{"formula": "Cs₅CuBi₂ intermetallic", "sg": "R3̄m, rhombohedral", "xc": "r2SCAN meta-GGA", "density [g/cm3]": 5.07, "energy relative to the most stable decomposition products [meV atom⁻¹]": 20, "cohesive energy of the solid [eV atom⁻¹]": 1.91}
{"formula": "rubidium silver bromide RbAgBr₄", "sg": "P2₁/c, monoclinic", "xc": "r2SCAN+rVV10", "density [g/cm3]": 4.42, "energy relative to the most stable decomposition products [meV atom⁻¹]": 58, "cohesive energy of the solid [eV atom⁻¹]": 2.47}